Relaxed structures from a DFT study of an O vacancy near the interface of orthorhombic HfO2(100) on amorphous Al2O3

They can include metastable forms and reference structures, such as a clean host or a free molecule. Learned potentials proposed many of the starting structures, and made any amorphous part.

A periodic cell (Al54Hf50O180, charge +1, net moment 1 μB), relaxed in r2SCAN:
284
Lattice="11.2608 0 0 0.0512 11.2991 0 0 0 24.4026" pbc="T T T"
O 4.513 10.631 0.031
O 6.301 1.386 0.118
O 1.307 3.451 0.142
O 3.584 8.14 0.162
O 4.618 4.344 0.296
O 6.796 8.578 0.3
O 10.045 10.118 0.359
O 9.061 2.196 0.547
O 10.865 6.512 0.517
O 1.918 11.001 0.634
Hf 6.447 10.775 0.903
Hf 1.908 1.742 1.146
Hf 8.756 4.219 1.1
Hf 4.084 6.32 1.105
Hf 11.075 8.444 1.211
Hf 0.971 5.106 1.411
Hf 9.924 0.6 1.533
Hf 5.537 2.88 1.453
Hf 3.284 9.685 1.47
Hf 7.628 7.397 1.679
O 3.777 1.752 1.86
O 10.532 4.019 2.048
O 5.995 6.225 1.973
O 1.565 8.524 2.047
O 8.174 10.84 1.971
O 0.472 1.145 2.512
O 7.314 3.392 2.493
O 2.743 5.617 2.505
O 9.463 7.968 2.46
O 5.125 10.143 2.47
O 1.604 3.397 2.732
O 8.371 5.665 2.705
O 3.872 7.919 2.741
O 6.053 1.202 2.761
O 10.631 10.209 2.81
O 4.888 3.982 3.145
O 0.379 6.35 3.11
O 9.389 1.696 3.238
O 2.704 10.8 3.209
O 7.133 8.555 3.257
Hf 4.35 0.625 3.747
Hf 11.098 2.876 3.763
Hf 6.577 5.102 3.765
Hf 2.112 7.4 3.78
Hf 8.87 9.694 3.773
Hf 7.546 1.819 4.08
Hf 3.067 4.07 4.086
Hf 9.859 6.339 4.098
Hf 5.296 8.626 4.119
Hf 0.866 10.863 4.114
O 3.17 2.012 4.609
O 9.956 4.311 4.647
O 5.418 6.538 4.601
O 0.946 8.811 4.649
O 7.705 11.072 4.662
O 0.158 1.298 5.128
O 6.908 3.559 5.117
O 2.411 5.81 5.1
O 9.194 8.093 5.104
O 4.682 10.364 5.142
O 8.054 5.825 5.318
O 5.788 1.296 5.38
O 1.305 3.545 5.364
O 3.554 8.085 5.365
O 10.321 10.345 5.386
O 8.792 2.037 5.842
O 4.31 4.268 5.816
O 11.075 6.546 5.817
O 6.55 8.803 5.856
O 2.076 11.051 5.867
Hf 1.943 1.801 6.397
Hf 8.702 4.087 6.386
Hf 4.219 6.328 6.377
Hf 10.97 8.608 6.396
Hf 6.485 10.863 6.41
Hf 9.944 0.631 6.724
Hf 5.471 2.866 6.734
Hf 0.968 5.119 6.718
Hf 7.744 7.394 6.709
Hf 3.26 9.655 6.756
O 6.057 6.209 7.214
O 3.768 1.698 7.289
O 10.529 3.955 7.279
O 1.536 8.529 7.282
O 8.295 10.763 7.304
O 0.475 1.119 7.727
O 7.246 3.404 7.734
O 2.749 5.643 7.682
O 9.52 7.921 7.756
O 5.055 10.163 7.808
O 6.131 1.14 8.02
O 1.613 3.379 8.019
O 8.427 5.648 7.951
O 3.905 7.912 7.973
O 10.631 10.161 7.99
O 9.38 1.742 8.485
O 4.897 3.959 8.476
O 0.401 6.244 8.451
O 7.173 8.458 8.466
O 2.703 10.743 8.51
Hf 4.383 0.576 9.043
Hf 11.073 2.855 9.03
Hf 6.61 5.135 8.989
Hf 2.132 7.355 8.987
Hf 8.838 9.674 9.063
Hf 9.857 6.363 9.342
Hf 0.834 10.773 9.294
Hf 7.58 1.836 9.416
Hf 3.099 3.994 9.353
Hf 5.381 8.545 9.396
O 5.354 6.496 9.802
O 3.174 1.95 9.91
O 0.937 8.755 9.9
O 10.015 4.329 9.973
O 7.689 11.108 9.957
O 2.44 5.721 10.217
O 0.185 1.2 10.289
O 6.966 3.578 10.342
O 9.269 8.091 10.401
O 8.027 5.861 10.514
O 4.724 10.309 10.497
O 3.516 8.034 10.632
O 10.274 10.388 10.598
O 5.715 1.334 10.69
O 1.298 3.468 10.695
O 6.736 8.855 11.011
O 8.834 2.018 11.163
O 4.334 4.228 11.196
O 11.067 6.58 11.18
O 2.087 10.881 11.181
Hf 1.868 1.559 11.502
Hf 8.59 4.15 11.636
Hf 4.092 6.261 11.601
Hf 11.021 8.713 11.629
Hf 6.495 10.823 11.693
Hf 0.8 5.028 11.894
Hf 7.856 7.391 11.943
Hf 3.389 9.517 12.089
Hf 9.969 0.612 12.154
Hf 5.337 2.75 12.18
O 5.893 6.782 12.322
O 10.398 4.081 12.636
O 3.416 1.968 12.706
O 2.374 5.895 12.71
O 8.398 10.629 12.668
O 1.5 8.501 12.758
O 0.401 1.624 12.916
O 7.095 3.398 12.951
O 8.315 5.69 13.076
O 9.658 8.059 13.108
O 11.061 10.309 13.087
O 6.124 0.943 13.196
O 5.202 9.792 13.159
O 3.813 7.693 13.395
O 7.371 8.219 13.822
O 9.386 1.935 13.911
Al 10.924 2.954 13.934
O 1.364 3.867 13.868
Al 5.617 7.75 13.87
O 2.862 10.417 13.874
Al 2.111 7.135 14.017
Al 2.899 2.911 14.118
O 4.425 3.799 14.081
Al 8.655 9.48 14.056
Al 1.195 9.884 14.162
Al 7.877 2.708 14.357
O 0.328 6.335 14.427
Al 7.669 5.726 14.721
Al 10.161 7.33 14.72
Al 6.382 0.346 14.825
O 5.919 6.062 14.778
Al 4.206 9.912 14.975
Al 4.473 5.143 15.185
O 7.78 10.54 15.242
O 2.763 5.8 15.343
O 1.577 8.39 15.261
O 8.051 4.129 15.406
Al 0.983 4.94 15.39
O 10.005 9.028 15.386
O 6.929 1.836 15.519
O 2.38 2.134 15.501
O 5.253 8.489 15.457
O 10.775 3.853 15.569
O 0.784 10.957 15.599
O 8.914 6.565 15.722
O 5.069 11.26 15.8
Al 1.704 0.918 16.436
O 3.22 9.894 16.495
Al 9.338 3.993 16.631
Al 10.992 9.943 16.559
O 4.44 4.845 16.941
Al 2.208 8.59 16.923
Al 8.205 10.272 16.936
Al 6.105 8.096 16.956
Al 7.289 1.978 17.213
O 9.038 2.331 17.236
O 1.169 5.22 17.221
O 7.835 8.599 17.298
O 6.631 6.418 17.388
O 9.806 10.895 17.431
Al 2.928 5.642 17.482
Al 4.345 10.916 17.47
O 0.529 1.479 17.658
Al 8.519 6.846 17.654
O 7.275 0.277 17.77
O 2.849 0.679 17.777
O 3.089 7.366 17.797
O 0.717 9.126 17.779
Al 5.923 4.844 17.918
O 5.282 9.29 17.915
O 6.424 3.18 18.035
O 8.936 5.04 17.989
Al 10.141 1.256 18.112
O 10.283 7.114 18.246
Al 0.22 5.823 18.608
O 5.045 0.105 19.058
Al 1.709 1.151 19.079
O 3.095 5.344 19.301
Al 11.27 8.313 19.263
Al 6.919 0.022 19.494
O 1.189 6.985 19.523
Al 4.958 9.235 19.615
O 10.123 2.083 19.727
O 1.645 2.875 19.706
O 5.802 4.96 19.673
O 7.933 6.772 19.678
O 10.78 4.723 19.8
Al 3.033 7.235 19.799
O 0.561 11.212 19.813
O 3.184 9.196 19.932
Al 8.973 5.13 19.963
O 9.714 8.945 20.044
O 8.706 0.141 20.108
O 4.972 7.494 20.062
O 4.408 2.784 20.211
Al 3.038 3.867 20.216
Al 6.214 3.326 20.339
O 2.788 0.607 20.416
Al 4.488 1.026 20.448
O 6.727 1.562 20.352
Al 0.055 3.171 20.385
O 8.066 3.67 20.362
O 6.485 9.858 20.351
Al 6.308 6.428 20.45
Al 10.294 10.608 20.548
Al 8.541 1.93 20.64
Al 1.994 10.318 20.723
O 0.736 8.998 20.901
Al 8.77 7.757 21.056
O 9.288 6.088 21.546
O 3.016 7.082 21.807
O 4.925 0.028 21.938
O 2.495 4.293 21.924
O 7.243 8.248 21.979
O 0.203 2.771 22.109
O 6.625 5.771 22.066
Al 6.331 9.944 22.102
O 5.989 3.216 22.218
Al 0.236 8.172 22.35
O 10.479 10.803 22.303
O 8.692 2.003 22.426
O 0.387 6.418 22.457
O 2.166 10.617 22.489
Al 2.031 5.88 22.641
O 9.699 8.301 22.655
Al 1.794 2.977 22.909
Al 4.145 7.864 22.925
Al 3.57 0.135 23.123
Al 9.977 5.994 23.236
Al 9.211 9.958 23.223
Al 7.166 2.361 23.295
Al 5.774 4.674 23.262
Al 6.945 7.13 23.304
O 7.542 10.595 23.252
Al 10.162 2.474 23.423
O 2.856 1.72 23.487
Al 0.718 10.772 23.598
O 9.888 4.27 23.737
O 5.212 6.566 23.681
O 0.748 8.924 23.824
O 11.238 1.131 24.224
O 7.04 3.86 24.343
O 8.276 6.359 24.306
O 2.329 5.85 24.369

A periodic cell (Al54Hf50O180, charge +2), relaxed in HSE06:
284
Lattice="11.2608 0 0 0.0512 11.2991 0 0 0 24.4026" pbc="T T T"
O 6.197 1.508 0.102
O 1.442 3.396 0.107
O 3.505 8.218 0.098
O 4.61 10.624 0.07
O 4.71 4.553 0.152
O 5.886 7.326 0.196
O 7.977 8.617 0.181
O 10.319 10.007 0.415
O 8.957 2.135 0.456
O 10.922 6.422 0.472
O 1.924 10.918 0.471
Hf 4.192 6.443 0.992
Hf 6.43 11.065 1.045
Hf 1.941 1.665 1.093
Hf 8.798 4.231 1.094
Hf 11.065 8.223 1.316
Hf 1.078 5.059 1.379
Hf 5.558 3.02 1.462
Hf 3.334 9.717 1.511
Hf 9.925 0.625 1.571
Hf 7.519 7.294 1.634
O 3.805 1.797 1.785
O 8.231 10.887 1.933
O 10.59 4.005 2.006
O 1.577 8.589 2.034
O 5.928 6.038 2.166
O 0.508 1.155 2.481
O 7.335 3.41 2.514
O 2.826 5.665 2.466
O 9.476 7.932 2.527
O 5.139 10.225 2.511
O 6.089 1.224 2.676
O 1.64 3.434 2.722
O 8.376 5.678 2.702
O 3.916 7.992 2.7
O 10.57 10.29 2.887
O 0.395 6.447 2.998
O 2.702 10.899 3.143
O 9.416 1.768 3.2
O 4.901 3.885 3.208
O 7.104 8.56 3.151
Hf 4.366 0.676 3.746
Hf 2.154 7.418 3.745
Hf 11.136 2.902 3.75
Hf 6.586 5.111 3.838
Hf 8.85 9.67 3.771
Hf 7.581 1.849 4.088
Hf 3.082 4.098 4.087
Hf 9.866 6.362 4.091
Hf 5.324 8.652 4.144
Hf 0.862 10.872 4.118
O 3.169 2.035 4.606
O 9.99 4.331 4.626
O 0.971 8.824 4.632
O 7.714 11.099 4.627
O 5.455 6.596 4.662
O 0.17 1.314 5.107
O 2.424 5.842 5.078
O 9.191 8.1 5.115
O 4.685 10.401 5.134
O 6.939 3.545 5.152
O 5.8 1.323 5.338
O 8.088 5.83 5.322
O 3.569 8.115 5.345
O 1.327 3.567 5.357
O 10.343 10.343 5.416
O 8.824 2.046 5.814
O 4.34 4.309 5.81
O 11.104 6.566 5.778
O 6.599 8.854 5.821
O 2.091 11.073 5.845
Hf 1.95 1.815 6.391
Hf 8.722 4.091 6.392
Hf 4.226 6.357 6.384
Hf 10.984 8.613 6.396
Hf 6.491 10.894 6.402
Hf 9.957 0.633 6.728
Hf 5.477 2.885 6.737
Hf 0.976 5.137 6.715
Hf 7.752 7.408 6.719
Hf 3.262 9.679 6.753
O 6.066 6.242 7.227
O 3.775 1.722 7.282
O 10.547 3.981 7.276
O 1.545 8.562 7.284
O 8.296 10.796 7.301
O 0.479 1.137 7.715
O 7.255 3.424 7.729
O 2.746 5.669 7.673
O 9.524 7.939 7.751
O 5.061 10.187 7.79
O 8.433 5.665 7.946
O 6.131 1.165 8.005
O 1.621 3.398 8.015
O 3.906 7.935 7.963
O 10.629 10.179 8
O 0.403 6.276 8.43
O 7.175 8.486 8.449
O 9.386 1.773 8.469
O 4.902 3.979 8.468
O 2.709 10.772 8.496
Hf 4.385 0.59 9.038
Hf 11.081 2.867 9.024
Hf 6.617 5.148 8.987
Hf 2.134 7.368 8.982
Hf 8.838 9.689 9.061
Hf 9.863 6.374 9.343
Hf 0.842 10.783 9.295
Hf 7.589 1.846 9.412
Hf 3.106 4 9.358
Hf 5.384 8.552 9.394
O 5.361 6.511 9.806
O 3.184 1.964 9.919
O 0.944 8.773 9.902
O 10.035 4.348 9.976
O 7.69 11.124 9.957
O 2.451 5.734 10.212
O 0.198 1.215 10.274
O 6.992 3.591 10.321
O 9.269 8.104 10.394
O 8.039 5.871 10.508
O 4.727 10.32 10.484
O 3.522 8.045 10.622
O 10.279 10.403 10.596
O 5.72 1.349 10.693
O 1.307 3.483 10.693
O 6.737 8.87 10.999
O 8.844 2.031 11.152
O 4.34 4.238 11.201
O 11.074 6.596 11.165
O 2.09 10.901 11.174
Hf 1.859 1.576 11.503
Hf 8.586 4.151 11.629
Hf 4.081 6.271 11.599
Hf 11.015 8.723 11.622
Hf 6.487 10.832 11.689
Hf 0.788 5.038 11.889
Hf 7.841 7.397 11.934
Hf 3.375 9.522 12.081
Hf 9.959 0.618 12.153
Hf 5.309 2.747 12.2
O 5.881 6.799 12.321
O 10.395 4.1 12.636
O 3.394 1.986 12.726
O 2.361 5.894 12.715
O 8.389 10.64 12.662
O 1.491 8.509 12.754
O 0.38 1.639 12.906
O 7.08 3.399 12.942
O 8.297 5.695 13.065
O 9.64 8.068 13.091
O 5.186 9.795 13.146
O 11.053 10.314 13.082
O 6.105 0.947 13.201
O 3.795 7.697 13.384
O 7.358 8.222 13.816
O 9.366 1.955 13.907
Al 10.904 2.966 13.931
O 1.349 3.86 13.899
Al 5.598 7.768 13.857
O 2.851 10.42 13.865
Al 2.095 7.143 14.012
Al 8.633 9.489 14.04
O 4.404 3.796 14.114
Al 2.881 2.903 14.158
Al 1.186 9.889 14.154
Al 7.854 2.716 14.353
O 0.308 6.347 14.424
Al 7.638 5.73 14.696
Al 10.135 7.339 14.695
Al 6.356 0.364 14.832
O 5.894 6.075 14.78
Al 4.187 9.92 14.966
Al 4.457 5.149 15.202
O 7.754 10.555 15.22
O 1.554 8.399 15.254
O 8.016 4.14 15.401
Al 0.952 4.951 15.386
O 2.741 5.797 15.362
O 5.228 8.5 15.443
O 9.97 9.034 15.371
O 6.901 1.858 15.527
O 2.386 2.101 15.533
O 10.741 3.869 15.568
O 0.772 10.959 15.594
O 8.89 6.567 15.701
O 5.047 11.262 15.804
Al 1.707 0.886 16.467
O 3.189 9.911 16.483
Al 10.962 9.954 16.531
Al 9.305 4.013 16.616
Al 6.089 8.103 16.93
Al 2.175 8.607 16.914
Al 8.185 10.282 16.901
O 4.426 4.873 16.967
Al 7.258 2.017 17.221
O 9.011 2.356 17.24
O 1.123 5.226 17.218
O 7.817 8.609 17.268
O 6.611 6.437 17.397
O 9.777 10.902 17.407
Al 2.884 5.65 17.463
Al 4.32 10.902 17.468
Al 8.491 6.856 17.583
O 7.266 0.297 17.742
O 0.52 1.421 17.691
O 2.829 0.653 17.836
O 3.035 7.367 17.78
O 0.671 9.137 17.762
O 5.275 9.292 17.89
Al 5.891 4.888 17.969
O 8.889 5.066 17.977
Al 10.116 1.256 18.088
O 6.394 3.211 18.082
O 10.219 7.122 18.243
Al 0.161 5.824 18.592
O 5.023 0.076 19.061
Al 1.682 1.13 19.13
Al 11.223 8.322 19.226
O 3.058 5.354 19.298
Al 6.918 0.001 19.441
O 1.127 6.992 19.493
Al 4.936 9.235 19.582
O 10.115 2.061 19.703
O 1.639 2.866 19.708
O 10.73 4.719 19.787
O 5.78 4.97 19.751
O 7.809 6.772 19.759
Al 2.971 7.267 19.758
O 3.141 9.206 19.773
Al 8.909 5.125 19.933
O 0.554 11.209 19.933
O 8.701 0.093 20.145
O 4.876 7.515 20.072
O 9.708 8.893 20.111
O 4.416 2.767 20.243
Al 3.045 3.86 20.19
O 6.736 1.53 20.292
Al 6.237 3.291 20.28
O 8.063 3.639 20.303
O 6.491 9.84 20.303
Al 4.496 1.009 20.448
Al 0.033 3.167 20.365
O 2.782 0.59 20.505
Al 6.176 6.465 20.548
Al 8.54 1.904 20.607
Al 2.027 10.266 20.672
Al 10.272 10.559 20.666
O 0.729 8.988 20.888
Al 8.705 7.724 21.061
O 9.137 6.01 21.571
O 2.765 7.227 21.832
O 5.049 0.022 21.928
O 2.528 4.263 21.903
O 7.25 8.379 22.028
Al 6.552 10.15 22.029
O 0.231 2.725 22.08
O 6.183 3.188 22.186
Al 0.116 8.029 22.211
O 6.244 6.02 22.308
O 8.761 1.981 22.363
O 0.324 6.276 22.382
O 2.668 10.137 22.394
O 10.395 10.597 22.437
Al 2.008 5.826 22.596
O 9.689 8.116 22.694
Al 1.831 2.91 22.847
Al 3.704 0.067 23.116
Al 2.633 8.506 23.057
Al 5.91 4.559 23.227
Al 9.95 5.905 23.222
O 7.561 10.748 23.33
O 2.832 1.579 23.372
Al 7.334 2.312 23.378
Al 10.184 2.427 23.385
Al 7.136 7.25 23.394
Al 9.034 9.649 23.535
O 0.914 8.749 23.63
O 9.946 4.181 23.733
Al 0.434 10.651 23.772
O 11.206 1.115 24.24
O 2.358 5.885 24.318
O 8.345 6.114 24.322
O 7.071 3.83 24.38

A periodic cell (Al54Hf50O180, charge +2), relaxed in HSE06:
284
Lattice="11.2608 0 0 0.0512 11.2991 0 0 0 24.4026" pbc="T T T"
O 7.815 8.675 0.015
O 6.217 1.517 0.13
O 1.344 3.438 0.133
O 7.022 3.87 0.065
O 3.455 8.238 0.1
O 4.55 10.675 0.07
O 4.624 4.487 0.217
O 5.821 7.321 0.178
O 10.239 10.011 0.359
O 1.898 10.944 0.433
O 8.904 2.173 0.455
O 10.888 6.447 0.472
Hf 4.152 6.448 0.992
Hf 6.381 11.054 1.033
Hf 1.899 1.709 1.113
Hf 8.767 4.293 1.12
Hf 11.032 8.261 1.292
Hf 1.034 5.097 1.394
Hf 5.532 3.014 1.507
Hf 3.292 9.732 1.507
Hf 9.879 0.627 1.566
Hf 7.463 7.329 1.554
O 3.768 1.806 1.803
O 8.191 10.884 1.907
O 10.551 4.033 2.029
O 1.538 8.613 2.037
O 5.905 6.062 2.157
O 0.463 1.163 2.477
O 2.785 5.68 2.478
O 9.422 7.968 2.462
O 5.097 10.234 2.504
O 7.324 3.428 2.559
O 6.059 1.223 2.693
O 1.607 3.44 2.725
O 8.339 5.728 2.683
O 3.882 8.001 2.695
O 10.54 10.294 2.86
O 0.358 6.475 3.004
O 7.065 8.578 3.11
O 2.663 10.915 3.139
O 9.382 1.764 3.196
O 4.879 3.909 3.231
Hf 2.127 7.432 3.748
Hf 8.81 9.674 3.747
Hf 4.333 0.679 3.754
Hf 11.1 2.91 3.756
Hf 6.571 5.135 3.834
Hf 7.552 1.868 4.103
Hf 3.052 4.112 4.096
Hf 9.834 6.378 4.08
Hf 5.3 8.657 4.136
Hf 0.827 10.881 4.117
O 3.147 2.049 4.609
O 9.954 4.347 4.622
O 0.948 8.838 4.632
O 7.692 11.106 4.619
O 5.428 6.607 4.662
O 0.147 1.324 5.107
O 2.395 5.857 5.085
O 9.171 8.112 5.088
O 4.666 10.406 5.131
O 6.908 3.57 5.171
O 5.781 1.333 5.347
O 8.065 5.847 5.318
O 3.547 8.126 5.346
O 1.299 3.578 5.357
O 10.324 10.354 5.408
O 8.806 2.06 5.814
O 4.303 4.318 5.825
O 11.074 6.575 5.776
O 6.586 8.861 5.806
O 2.074 11.084 5.84
Hf 1.935 1.826 6.393
Hf 8.701 4.108 6.396
Hf 4.207 6.367 6.39
Hf 10.968 8.623 6.391
Hf 6.478 10.901 6.4
Hf 9.94 0.642 6.727
Hf 5.46 2.9 6.745
Hf 0.955 5.152 6.717
Hf 7.732 7.42 6.718
Hf 3.244 9.69 6.755
O 6.05 6.253 7.23
O 3.76 1.729 7.283
O 10.53 3.99 7.273
O 1.528 8.572 7.284
O 8.282 10.803 7.298
O 0.466 1.145 7.713
O 7.244 3.433 7.74
O 2.73 5.68 7.682
O 9.507 7.95 7.743
O 5.049 10.195 7.788
O 8.418 5.679 7.944
O 6.12 1.174 8.009
O 1.607 3.409 8.015
O 3.891 7.947 7.97
O 10.618 10.189 7.998
O 0.391 6.291 8.43
O 7.163 8.499 8.447
O 9.376 1.777 8.468
O 4.891 3.993 8.473
O 2.699 10.78 8.499
Hf 4.379 0.596 9.042
Hf 11.07 2.873 9.024
Hf 6.609 5.155 8.994
Hf 2.125 7.377 8.99
Hf 8.832 9.694 9.063
Hf 9.853 6.381 9.346
Hf 0.832 10.787 9.298
Hf 7.581 1.853 9.418
Hf 3.093 4.014 9.36
Hf 5.376 8.565 9.403
O 5.358 6.523 9.814
O 3.184 1.978 9.915
O 0.944 8.782 9.908
O 10.02 4.355 9.963
O 7.692 11.13 9.959
O 2.441 5.746 10.223
O 0.2 1.222 10.274
O 6.978 3.597 10.333
O 9.268 8.111 10.397
O 8.033 5.878 10.51
O 4.73 10.33 10.492
O 3.526 8.057 10.642
O 10.284 10.405 10.599
O 5.721 1.35 10.698
O 1.305 3.492 10.691
O 6.732 8.873 11.004
O 8.846 2.037 11.148
O 4.335 4.252 11.203
O 11.077 6.6 11.167
O 2.099 10.909 11.184
Hf 1.867 1.583 11.5
Hf 8.593 4.161 11.631
Hf 4.097 6.285 11.609
Hf 11.021 8.725 11.633
Hf 6.497 10.838 11.701
Hf 0.813 5.053 11.893
Hf 7.844 7.404 11.946
Hf 3.393 9.54 12.104
Hf 9.963 0.62 12.152
Hf 5.326 2.765 12.187
O 5.889 6.799 12.342
O 10.409 4.105 12.621
O 3.413 1.984 12.716
O 2.383 5.921 12.723
O 8.404 10.632 12.657
O 1.507 8.52 12.765
O 0.391 1.634 12.905
O 7.089 3.418 12.936
O 8.312 5.701 13.067
O 9.656 8.061 13.104
O 11.061 10.317 13.089
O 6.162 0.973 13.209
O 5.201 9.839 13.171
O 3.823 7.725 13.426
O 7.367 8.236 13.814
O 9.373 1.95 13.887
Al 10.917 2.966 13.908
O 1.375 3.87 13.856
Al 5.626 7.736 13.912
O 2.87 10.422 13.895
Al 2.123 7.15 14.029
Al 8.656 9.485 14.043
Al 2.904 2.914 14.137
O 4.437 3.786 14.11
Al 1.203 9.887 14.155
Al 7.847 2.689 14.332
O 0.338 6.344 14.447
Al 7.67 5.709 14.71
Al 10.148 7.322 14.719
Al 6.372 0.358 14.84
O 5.925 6.057 14.79
Al 4.221 9.908 14.987
Al 4.507 5.115 15.229
O 7.781 10.555 15.222
O 1.585 8.401 15.266
O 8.052 4.108 15.379
Al 0.994 4.929 15.378
O 2.792 5.776 15.371
O 9.994 9.026 15.377
O 6.899 1.862 15.536
O 2.381 2.15 15.527
O 10.786 3.838 15.543
O 5.286 8.504 15.5
O 0.8 10.953 15.598
O 8.895 6.558 15.709
O 5.065 11.265 15.819
Al 1.69 0.927 16.437
O 3.271 9.859 16.528
Al 11.004 9.927 16.533
Al 9.348 3.958 16.58
Al 2.219 8.585 16.922
Al 8.229 10.26 16.896
O 4.478 4.83 16.993
Al 6.113 8.119 17.015
Al 7.266 2.021 17.225
O 9.025 2.321 17.237
O 1.183 5.175 17.207
O 7.845 8.604 17.311
O 6.604 6.426 17.417
O 9.818 10.872 17.403
Al 2.934 5.625 17.452
Al 4.338 10.931 17.492
O 7.312 0.294 17.732
O 0.499 1.465 17.654
Al 8.502 6.808 17.66
O 2.793 0.636 17.803
O 3.085 7.345 17.78
O 0.722 9.118 17.761
O 8.937 4.987 17.931
O 5.383 9.368 18.037
Al 10.113 1.219 18.098
Al 5.921 4.877 18.056
O 6.399 3.16 18.169
O 10.297 7.08 18.156
Al 0.199 5.782 18.554
O 5.061 0.332 18.983
Al 1.622 1.121 19.075
Al 11.259 8.264 19.184
O 3.115 5.345 19.292
Al 6.896 11.259 19.376
O 1.164 6.945 19.481
O 7.992 6.653 19.581
O 10.177 2.002 19.729
O 1.665 2.86 19.708
O 10.757 4.676 19.739
Al 4.968 9.138 19.718
O 5.935 4.985 19.84
Al 3.007 7.226 19.753
O 3.181 9.187 19.804
O 0.525 11.147 19.838
Al 8.928 5.011 19.865
O 8.717 0.037 20.067
O 4.904 7.428 20.058
O 9.738 8.814 20.05
Al 3.041 3.886 20.21
O 4.445 2.84 20.286
O 8.098 3.49 20.259
O 2.692 0.582 20.432
Al 4.338 1.099 20.384
Al 0.06 3.157 20.363
Al 6.279 3.284 20.392
O 6.309 10.021 20.541
O 6.779 1.317 20.606
Al 8.623 1.812 20.644
Al 2.006 10.245 20.628
Al 10.276 10.48 20.594
Al 6.286 6.523 20.68
O 0.733 8.965 20.866
Al 8.775 7.572 20.966
O 9.155 5.867 21.529
O 7.197 7.876 21.672
O 2.763 7.249 21.835
O 2.503 4.303 21.912
Al 6.505 11.175 21.877
O 4.815 0.445 21.996
O 0.22 2.772 22.09
Al 0.077 8.06 22.204
O 6.267 3.15 22.257
O 8.809 1.97 22.392
O 6.042 5.913 22.395
O 0.298 6.31 22.385
O 2.635 10.169 22.364
O 10.379 10.577 22.372
Al 1.985 5.872 22.599
O 9.627 8.107 22.624
Al 1.786 2.993 22.883
Al 2.617 8.541 23.04
Al 3.554 0.129 23.185
Al 9.906 5.909 23.197
O 7.544 10.863 23.223
Al 5.816 4.476 23.291
Al 7.011 7.228 23.296
O 2.716 1.645 23.434
Al 10.201 2.466 23.402
Al 8.96 9.679 23.436
Al 7.447 2.358 23.511
O 0.881 8.778 23.617
Al 0.379 10.666 23.747
O 9.908 4.203 23.761
O 11.148 1.118 24.243
O 2.326 5.896 24.324
O 8.309 6.159 24.297
